DFT results

## Ca2WO5 [C2]
HSE06+BSE results
binding energy of the first direct exciton: 1.732 eV
energy of the lowest optically active exciton: 3.608 eV
real part of the complex refractive index at 589 nm with excitonic effects: 2.059

## tetragonal N$_4$ScZr$_4$ [I4/m, #87], O-for-N substitution, 1/16 substitution
r2SCAN results
a: 7.260 Å
unit-cell parameter c: 4.572 Å
mean distance between the dopant and its 6 nearest neighbours: 2.325 Å
relative change in volume per atom: -0.145 %

## monoclinic NiO$_4$W [P2$_1$/c, #14], (001) slab, 5.0 Å thick film
PBEsol results
total magnetic moment per atom: 0.3 μB per atom

## tetragonal Al$_2$Ga$_2$Mg [I4/mmm, #139], (100) slab, 4.1 Å thick film
r2SCAN results
surface energy: 0.8 J/m²

## IrCo [P-6m2], (11-20) surface, 6.6 Å film
LDA results
total magnetic moment per atom: 1.0 μB per atom

## trigonal Cu$_2$LaSb$_2$Sr [P$\bar{3}$m1, #164]
LDA results
mean density of states in a window of roughly ±0.2 eV centred on E$_F$: 0.386 states/eV per atom

## orthorhombic Co$_4$Ga$_3$Mn [Pmmm, #47], neutral Ga antisite on the Mn site, 32-site supercell, all Δμ = 0 relative to the elemental phases
PBEsol results
E$_{form}$: -0.7 eV

## rhombohedral BaBiBrCa [R$\bar{3}$m, #166]
HISS results
calculated E$_{gap}$: 2.6 eV

## AuCu3-type Pb$_3$U [Pm$\bar{3}$m, #221], Ge-for-Pb substitution, 1/24 substitution
HSE06 results
remark: not the ground state
mean density of states in a window of roughly ±0.4 eV centred on E$_F$: 0.498 states/eV per atom
spin polarization around the Fermi energy: 7.49 %
total magnetization of the cell: 23.1 Bohr magnetons
maximum atom-resolved spin moment: 2.707 Bohr magnetons

## trigonal As$_2$YbZn$_2$ [P$\bar{3}$m1, #164], (11$\bar{2}$0) slab, 6.2 Å thick film
r2SCAN+SOC results
remark: doubtful: it includes the strain energy of another functional's geometry
surface energy: 0.8 J/m²

## In5PAs4 [Imm2]
mBEEF results
calculated E$_g$ (direct): 0.228 eV

## tetragonal MgSc$_2$Sn$_2$ [P4/mbm, #127]
LAK results
volume: 24 Å3/atom

## monoclinic Cu$_2$MnZn$_6$ [C2/m, #12], (010) slab, 7.6 Å thick film
vdW-DF-cx results
remark: not the ground state
maximum atom-resolved spin moment: 3.685 Bohr magnetons

## trigonal Au$_2$Pt$_3$ [P$\bar{3}$m1, #164], neutral Au vacancy defect, 35-site supercell
HSE06 results
mean density of states in a window of roughly ±0.4 eV centred on E$_F$: 0.670 states/eV per atom

## tetragonal AgBaGe$_2$Mg [I$\bar{4}$m2, #119], (100) slab, 9.0 Å thick film
r2SCAN results
surface energy: 0.9 J/m²

## hexagonal IrLa$_3$Ni$_2$Sn$_3$ [P$\bar{6}$2m, #189]
HSE06 results
mean density of states in a window of roughly ±0.2 eV centred on E$_F$: 0.301 states/eV per atom